At the DFT-LDA level, NaLaO2 (R-3m) (remark: without LO-TO splitting) shows a highest phonon wavenumber at q = 0 (without LO–TO splitting) of 425 cm⁻¹.